First-principles data

## initially unpassivated ZrN(100) with oxygen adsorbed to an areal density of 14.3 atoms/nm², lateral cell area of 0.84 nm²
r2SCAN+rVV10 results
remark: a rebuilt layer, which a real surface needn't reach; from a provisional projection; the slab may be too thin
mean O-Zr ICOHP for added oxygen bonded to 3 Zr: -4.46 eV
mean oxygen–zirconium bond order (ICOBI) for added oxygen bound to 3 Zr: 0.59